Calculated properties

Calculations on NaCu4F8 (C2/m) with r2SCAN+U yield a saturation magnetic polarisation J_s of 0.19 T and a degree of spin polarisation at the Fermi energy of -100 %.
Calculations on SrAgPuCl6 (P-31c, trigonal) with r2SCAN+U yield a saturation magnetic polarisation J_s of 0.22 T.
Calculations on Eu2VO4(CO3) (P-1, triclinic) with DFT (r2SCAN) yield a saturation magnetic polarisation J_s of 1.07 T and a degree of spin polarisation at the Fermi energy of 100 %.
With r2SCAN+U, we obtain for Li2PuF6 (P-31m) a saturation magnetic polarisation J_s of 0.44 T.
With DFT (r2SCAN), we obtain for Sc2VFe3 (P63/mmc) a saturation magnetic polarisation J_s of 0.33 T and a degree of spin polarisation at the Fermi energy of 22 %.
Calculations on ordered Hf0.375Zr0.5Ti0.125 (Pmm2, orthorhombic) with DFT (r2SCAN) yield a saturation magnetic polarisation J_s of 0.024 T and a degree of spin polarisation at the Fermi energy of -2 %.
With r2SCAN+U, we obtain for Sr2ZrVO6 (P21/c, monoclinic) a saturation magnetic polarisation J_s of 0.092 T.
Calculations on C16H20MnN8O6 (P-1) with r2SCAN+rVV10 yield a saturation magnetic polarisation J_s of 0.13 T.
With DFT (r2SCAN), we obtain for U2Np3TaN6 (C2/m) a saturation magnetic polarisation J_s of 0.61 T and a degree of spin polarisation at the Fermi energy of 19 %.
With DFT (r2SCAN), we obtain for MnNi6Cu5 (P2/m, monoclinic) a saturation magnetic polarisation J_s of 0.55 T and a degree of spin polarisation at the Fermi energy of -51 %.
With r2SCAN+rVV10, we obtain for KPb2NpCl8 (P2/m, monoclinic) a saturation magnetic polarisation J_s of 0.12 T.
Calculations on Ba2AcUO6 (P21/c, monoclinic) with r2SCAN+U yield a saturation magnetic polarisation J_s of 0.064 T.